| Compound | Case | Method | Remark | Onset of the O K-edge absorption (where the cross-section reaches 0.25 Mb) [eV] | Centroid of the O K-edge absorption (over 528 to 548 eV) [eV] | Peak energy of the O K-edge absorption (1st of 3 peaks) [eV] | Peak energy of the O K-edge absorption (2nd of 3 peaks) [eV] | Peak energy of the O K-edge absorption (3rd of 3 peaks) [eV] |
|---|---|---|---|---|---|---|---|---|
| amorphous oxide with a metal composition of In:Ga:Zn = 3:2:1 | O atom (neighbours Ga at 1.81 Å (which has 4 O), Zn at 2.00 Å (4 O), In at 2.08 Å (5 O); 2.46 Å from the defect) at an O vacancy (charge +2; the missing O was bonded to 1 In, 1 Ga and 1 Zn; nearest metals In at 2.2 Å, Ga at 2.5 Å, Zn at 2.7 Å, Zn at 2.7 Å and In at 3.5 Å), broadening = 1 eV, energy calibrated to expt. ZnO peak | r2SCAN with a full core hole | such values missed their lab check; a learned potential made the glass | 531.56 | 538.57 | 535.0 | 538.5 | 545.1 |